Calculated properties

formula	space group	case	method	remark	specific surface energy [J/m2]
ZrPd2Be3	No. 191	(10-10) surface plane	r²SCAN+rVV10	-	2.24
SbAsTe2Se	No. 156	(11-20) surface plane	r²SCAN+rVV10	-	0.47
ZnGa2O4	P4122	(210) surface	DFT (r2SCAN)	-	1.40
K2TlP7	No. 9	(20-1) surface plane	r²SCAN+rVV10	may be polar	0.41
InSbTe	Pnma	(001) surface	r²SCAN+rVV10	-	0.17
BP	P63mc	(21-30) surface	r²SCAN+rVV10	-	2.22
Hf3Ag	No. 221	(221) surface plane	DFT (r2SCAN)	-	1.85
Ga5Al7O17	No. 8	(001) surface plane	DFT (r2SCAN)	may be polar	0.83